DFT results

compound & case & method & remark & E_ads of the molecule (negative = bound) [eV] \\
\hline
α-cristobalite SiO2(101) with 4.9 Cl per nm² & tricarbonyl(trimethylenemethane)ruthenium adsorbed, 1.63 nm² cell & rev-vdW-DF2//r2SCAN+rVV10 & not checked against measurements & -0.37 \\